Calculated properties

With PET-OMat-S+D3(BJ) (machine-learned potential), we obtain for Bi2Se [P-3m1, no. 164] (+1.5% shear, axes [11-20] and [1-100]) an E_strain of 0.313 meV atom⁻¹ and a τ_shear of 0.240 GPa.
Calculations on Ir4Rh5Ni [P4/mmm, no. 123] (under uniaxial strain of -1% in the [001] direction) with DFT-r2SCAN yield a V/N of 13.6 A^3/atom.